Computed values

| Crystal | Space group | Case | Method | Remark | Result |
|---|---|---|---|---|---|
| m-ZrO$_{2}$ | - | Ca$_\text{Zr}$, net spin moment: 0 μB for charge 0, 1 μB for charge -1 | r2SCAN | one charge is never the lowest (negative U); this method missed its lab check | ε(0/-) − E$_{v}$ 0.73 eV; E$_{c}$ − ε(0/-) 3.42 eV |
| reaction Ru(C2H5)Cp(CO)2(g) + 2/5 chd(g) → Ru(s) + 14/15 C6H6(g) + 19/10 C2H4(g) + 2 CO(g) | - | chd: 1,3-cyclohexadiene | optB88-vdW//rev-vdW-DF2 | this method missed its lab check, putting depositions too far uphill | reaction energy from total electronic energies 1.97 eV; Gibbs free energy of reaction at 200 °C and 1 bar partial pressure of each gas -0.68 eV; Gibbs free energy of reaction at 300 °C and 1 bar partial pressure of each gas -1.18 eV; Gibbs free energy of reaction at 400 °C and 1 bar partial pressure of each gas -1.67 eV |
| amorphous oxide with a metal composition of In:Ga:Zn = 2:1:1 | - | Zn atom (bonded to 4 O; 3.52 Å from the defect) at interstitial H (charge -1; as a hydroxyl; nearest metals Zn at 2.1 Å, Zn at 2.3 Å, Ga at 2.3 Å, In at 2.7 Å and In at 3.0 Å) | LAK on r2SCAN geometries | such values missed their lab check; a learned potential made the glass; it may ionize in a larger cell; metals trap two of the electrons, and in HSE06 such forms are almost never as stable as charge +1; the sign means little, as η is near 1 | electric quadrupole interaction constant C_Q(⁶⁷Zn) -24.7 MHz |
| reaction Mo(CH3NCH2)(N(CH3)2)3* → Mo(N(CH3)2)3* + CH3NCH2* on Mo(321) | - | - | RPBE//rev-vdW-DF2 | this method puts whole depositions too far uphill | Δ$_{r}$E for separately adsorbed species -1.38 eV |
| gas-phase dissociation GeCl3(StBu)⁻ → GeCl2(StBu) + Cl⁻ | - | - | ωB97M-V//ωB97X-D3(BJ) | not checked against measurements | E$_{diss}$ at 0 K 1.76 eV |
| fluorinated wurtzite ZnO(10-10) with 11.9 F/nm² | - | reaction Zn* + 2 F* + HCl(g) → Zn vacancy + ZnFCl(g) + HF(g) at a top Zn atom (originally bonded to 4 F and 1 O), 1.34 nm² slab cell | rev-vdW-DF2//r2SCAN+rVV10 | r2SCAN+rVV10 missed its lab check on which materials etch; the surface is metastable, as it has a lower form | overall reaction energy per atom removed 1.60 eV |
| In$_{2}$O$_{3}$(111) (bixbyite phase, fluorinated, 3.4 μ-F/nm²) + 2.3 adsorbed HF/nm² | - | 1.78 nm² slab cell | r2SCAN+rVV10 | a rebuilt layer, which a real surface needn't reach; from a provisional projection | average H–O ICOHP of added H bonded to 1 O -9.35 eV; mean hydrogen–oxygen bond order (ICOBI) for added hydrogen bound to 1 O 0.76 |
| Ir | Fm-3m | unsupported (110) film with a thickness of 1.09 nm, made, slab of 8 atomic layers, ordered O adlayer (9.5 atoms/nm²) on the top surface, 300 K, transport along [001] | RPBE on rescaled r2SCAN geometries | not checked against measurements | ballistic Landauer conductance per unit width at μ − E$_{F}$ = -0.2 eV 12.1 G₀/nm; ballistic Landauer conductance per unit width at μ − E$_{F}$ = -0.1 eV 14.8 G₀/nm; ballistic Landauer conductance per unit width at μ − E$_{F}$ = +0.1 eV 13.7 G₀/nm; ballistic Landauer conductance per unit width at μ − E$_{F}$ = +0.2 eV 13.9 G₀/nm |
| amorphous Al2O3 on amorphous InGaZnO4 | - | In atom (bonded to 4 O at 2.08 to 2.29 Å and 1 In at 3.00 Å; 2.0 Å from the defect's centre; 6.0 Å into the amorphous InGaZnO4 from the interface) at an O vacancy (charge 0; 6.4 Å into the amorphous InGaZnO4 from the interface) in a stack | r2SCAN ΔSCF on HSE06 geometries | atoms' shifts narrowly missed their lab check; one small model of the interface | core-level shift (CLS) of In 3d from its mean binding energy inside the pristine (defect-free) amorphous InGaZnO$_{4}$ -0.35 eV |
| W replacing Si at the (110) twin boundary in NiSi with the MnP structure | - | one impurity atom per 0.68 nm² | r2SCAN | not checked against measurements | impurity segregation energy at the most favourable site with respect to a substitutional lattice site in bulk NiSi (negative = exothermic) -1.41 eV |
| the gas-phase reaction TiCpH3 → TiCpH2 + H | - | - | PBE0-D3(BJ) | - | Ti-H internuclear distance to the outgoing ligand in the undissociated reactant 1.711 Å; total WMBO to the leaving ligand 0.83; relaxed force constant of the breaking bond 163 N/m; atoms-in-molecules (AIM) charge on the leaving ligand in the reactant -0.49 e; electronic dissociation energy with fragments kept at their geometries in the reactant 252 kJ/mol |
| amorphous Ga-Zn mixed oxide with a molar Ga-to-Zn ratio of 5:1 | - | Ga atom (with a share of the trapped electrons; neighbours O at 1.86, 1.88 and 1.93 Å; nearest metal Ga at 2.45 Å; 1.53 Å from the defect) at an O vacancy (charge 0; the missing O was bonded to 3 Ga; nearest metals Ga at 1.5 Å, Ga at 1.9 Å, Ga at 2.5 Å, Ga at 3.1 Å and Ga at 3.5 Å) | r2SCAN | a learned potential made the glass | s-electron gain inside the atomic sphere vs. the same atom with no defect 0.08 |
| amorphous SiOCN (hydrogen content 11 at.%, cell composition Si$_{40}$O$_{40}$N$_{18}$C$_{10}$H$_{14}$) | - | one H2 molecule, bottleneck in one cell, ring of 8 Si + 2 C + 1 N + 5 O, center 2.1 Å from the closest atom of the pristine glass, closest contact d(H–O) = 2.16 Å | PBE0-D3(BJ) on r2SCAN+rVV10 geometries | not checked against measurements; the glass is a bond-switching model | activation energy for permeation, from the gas phase to the top of the easiest path through the glass 0.27 eV; migration energy E$_{m}$ (deepest site to the peak of the lowest-barrier path across the glass) 0.43 eV |
| the gas-phase dissociative electron attachment e⁻ + HfOBr → HfO + Br⁻ | - | - | B2GP-PLYP-D3(BJ)//ωB97X-D3(BJ) | not checked against measurements | E$_{th}$ (thermochemical, 0 K) 0.41 eV |
| an isolated pair of neutral Li and Ga atoms | - | lowest electronic state found, head-on collision, by centre-of-mass energy | scalar-relativistic r2SCAN | not checked against measurements | internuclear separation at closest approach for E = 1 eV 1.742 Å; internuclear separation at closest approach for E = 3 eV 1.503 Å; internuclear separation at closest approach for E = 10 eV 1.181 Å; internuclear separation at closest approach for E = 30 eV 0.897 Å; internuclear separation at closest approach for E = 100 eV 0.645 Å; internuclear separation at closest approach for E = 300 eV 0.4409 Å |
| the reaction SiClI* → SiCl* + I* on Si-terminated TaSi2(10-12) | - | - | rev-vdW-DF2 | not checked against measurements; the surface itself rearranges | Δ$_{r}$E for separately adsorbed species -0.96 eV |
| AsH$_{3}$ adsorbed on the clean C54 TiSi$_{2}$(001) surface | - | molecular adsorption, coverage 0.64 nm⁻² | RPBE | not checked against measurements; the thin slab distorts; the surface is metastable, as it has a lower form; at best metastable, as a reacted form is lower in r2SCAN+rVV10 | ΔE$_{ads}$ (negative means binding) -0.44 eV |
| HfMoSi | Pnma | r2SCAN structure, axes b < a < c | r2SCAN with spin–orbit coupling + Boltzmann transport with a constant mean free path | not checked against measurements | [ρ(B) − ρ(0)]/ρ(0) (orbital, B ⊥ J, mean of three axes, Bλ = 100 T nm) 3.0 %; [ρ(B) − ρ(0)]/ρ(0) (orbital, B ⊥ J, mean of three axes, Bλ = 1000 T nm) 75 %; longitudinal Lorentz-force magnetoresistance Δρ/ρ$_{0}$ (three-axis mean, B × mean free path = 100 T nm) 0.85 %; longitudinal Lorentz-force magnetoresistance Δρ/ρ$_{0}$ (three-axis mean, B × mean free path = 1000 T nm) 17 % |
| isolated slab with 6 metal-atom layers built from bulk ferroelectric Pca21 Hf$_{0.5}$Zr$_{0.5}$O$_{2}$ in the (001) orientation | - | polar axis c, Hf and Zr in alternate planes, with 2 × (O added as a peroxide) on each face per 26 Å² cell, faces named by its polarization as cut | r2SCAN+rVV10 | not checked against measurements | parent-crystal ΔE vs. bulk monoclinic (P21/c) 39.3 meV per cation |
| H-covered Si(001)-2×1, strained by −3.0% in its plane | - | reaction Si2H6(g) + H* → SiH3* + SiH4(g) (exchange with a surface group; the molecule's Si atom gives one of its own H atoms to the leaving group, and takes the surface's) at a surface Si atom, 2.22 nm² cell | r2SCAN+rVV10 | - | lower limit of the transition-state imaginary frequency 57 cm⁻¹ |
| hydroxylated α-cristobalite SiO$_{2}$(101) (single silanols, 4.9 OH/nm²) | - | C atom (in C6H15HfN2; bonded to 3 H and C; 2.5 Å above the adsorbate-free surface's top heavy atom) of the adsorbed product of the step O-Hf(NEtMe)3* → O-Hf(NEtMe)(NMeCHMe)* + HNEtMe (earlier: Hf(NEtMe)4 binds at O-H and loses NEtMe as HNEtMe), surface coverage 0.61 nm⁻² | HSE06 ΔSCF on r2SCAN+rVV10 geometries | not checked against measurements; the product may have lower forms | ΔBE(C 1s) vs. C bonded to 3 H and 1 C in Hf(NEtMe)4(g) -0.80 eV |
| V_O–H complex with a single H in low-density a-InGaZnO$_{4}$ (density 5.24 g/cm³) | - | mean over 4 sites with 1 In + 1 Ga + 1 Zn around the site, Fermi level at the conduction band minimum, against ½O2 and ½H2 | HSE06 | a learned potential made the glass; not checked against measurements | energy of formation for charge state +1 3.37 eV |
| layered hexagonal (held flat) GaN with Y on 33.3% of the cation sites | - | stress-free, one quasi-random Ga32Y16N48 cell | HSE06 on r2SCAN+rVV10 geometries | this method missed its lab check | calculated band gap (counting any defect levels) 2.2 eV |
| SrMoO$_{3}$(001)/wz-AlN(0001)/SrMoO$_{3}$(001) heterostructure in short circuit with SrO electrode termination at both interfaces | - | 8 cation planes thick, cubic perovskite SrMoO3 strained to fit the film, single domain | r2SCAN+rVV10 | this method missed its lab check; an electrode reconstructed; an interface reacted; sensitive to spin; includes any change in the interface's bonding | change in electron barrier height on polarisation reversal (pointing away from the electrode minus towards it) 3.54 eV; electron barrier for polarization away from the electrode minus that for polarization toward it, with the difference scaled to a thick film 4.17 eV; λ$_{eff}$ of the electrode/film interface 0.137 Å |
| Pt in place of one Ti atom 1.3 Å below the Al-terminated γ-TiAl(110) surface | - | indices of the four-atom cell | rev-vdW-DF2 | this method missed its lab check on pure metals | substitutional energy of Pt at the Ti site (μ_Pt and μ_Ti from the pure solids) -1.20 eV; seg. energy (ref. like site at depth 4.2 Å, negative favors this site) -0.36 eV |
| monoclinic (P21/c) ZrO2 with Gd on 6.25% of the cation sites and compensating vacancies on 1.56% of the O sites | - | stress-free, one quasi-random Zr30Gd2O63 cell | HSE06 on r2SCAN+rVV10 geometries | not checked against measurements | relative energy (polar Pca2_1 phase = 0) -52.3 meV per formula unit |
| RhSi | Pnma | (101) surface, outer planes as cut: Si/Rh2/Rh2/Si at depths of 0.0/0.2/1.9/2.2 Å, axes: 5.6 × 3.1 × 6.4 Å | rev-vdW-DF2 | not checked against measurements | workfunction 4.7 eV |
| free pair of neutral silver and platinum atoms | - | screened-to-unscreened ratio of the internuclear potential, for the lowest state found | scalar-relativistic r2SCAN | not checked against measurements; lacks spin-orbit coupling, which matters here | screening function χ at an internuclear separation of 1.1 Å 0.00370; screening function χ at an internuclear separation of 1.2 Å 0.00260; screening function χ at an internuclear separation of 1.3 Å 0.00181; screening function χ at an internuclear separation of 1.4 Å 0.00124; screening function χ at an internuclear separation of 1.5 Å 0.000831; screening function χ at an internuclear separation of 1.6 Å 0.000542 |
| 4H-SiC | P6$_{3}$mc | V$_\text{Si}$–O$_\text{C}$ complex, 4H polytype, charge -1, spin 1/2, on the hexagonal site of C and the quasi-cubic site of Si, about C1 symmetry, nucleus: Si with 4 C at 1.83 to 1.90 Å, 1.83 Å from the atom with the most spin | r2SCAN on HSE06 geometries | the isotropic part lacks core polarization | isotropic part of the ²⁹Si hyperfine tensor 30.1 MHz; anisotropic HF interaction constant b for ²⁹Si (defined by A∥ = a + 2b) 0.85 MHz |
| iPrOH adsorbed on hydroxylated α-Al2O3(0001), with 15.3 bridging OH per nm² | - | coverage 0.73 per nm², intact | r2SCAN+rVV10 | not checked against measurements | ΔE$_{ads}$ (negative means binding) -0.82 eV |
| F segregated to the coincidence interface between Mo(110) and N-terminated wurtzite AlN(000-1) | - | interfacial solute density of one atom per 0.84 nm², 6:5 surface cells in coincidence at 19.5°, AlN side strained by 1.4% and -0.6% | r2SCAN | not checked against measurements; an idealized interface, with no sites tried inside the AlN | E$_{seg}$ at the most favorable segregation site, relative to a substitutional site in bulk Mo (negative if bound) -3.36 eV |
| amorphous Ga2O3 | - | O atom (bonded to 3 Ga; 3.38 Å from the defect) at an O vacancy (charge 0; the missing O was bonded to 4 Ga; nearest metals Ga at 1.5 Å, Ga at 1.8 Å, Ga at 2.3 Å, Ga at 2.3 Å and Ga at 3.4 Å) | r2SCAN | such values missed their lab check; a learned potential made the glass | C_Q(¹⁷O) 5.62 MHz; EFG asymmetry parameter η 0.37 |